First-principles data

Q: What does r2SCAN give for rhombohedral Ni₃AuSn₆ [R3̄m]?
A: The modulus of rigidity is 41.9 GPa, the elastic modulus (E) is 110 GPa, the Poisson's coefficient ν is 0.31, the theoretical density is 9.07 g/cc, the bulk modulus under hydrostatic loading is 96.5 GPa and the universal anisotropy is 0.24.

Task: estimate the r2SCAN result for orthorhombic NiSc₆S₄ [Cmcm].
Answer: maximum ρλ over the transport axes 38.3 ×10⁻¹⁶ Ω m²

Task: estimate the r2SCAN result for orthorhombic Y₃MgRuIr₂Zn₂ [Amm2].
Answer: net magnetic moment μ 0.00 μB per atom

Task: estimate the r2SCAN result for Ca2Pd2Al [Fdd2].
Answer: mean atomic volume 21.9 A^3/atom